Simulation summary

Crystal  Case  Functional  Remark  Stable charge state q for E_F anywhere in the GaAs band gap [e]
oxygen vacancy near the interface between Al2O3 and Ga-terminated GaAs(001)  0.1 Å into the amorphous Al2O3 from interface 1, the upper cation-terminated (001) face of GaAs against Al2O3  r²SCAN  one site in one model; shallow levels aren't counted; includes a wider rearrangement of the stack; a lower structure may be missing  2